| Crystal | Symmetry | Functional | Volume [Å³ per atom] |
|---|---|---|---|
| Ti8O2N3 | C2/m | DFT (r2SCAN) | 11 |
| Co8 Fe4 Ga1 Si3 | R-3m | DFT (r2SCAN) | 11 |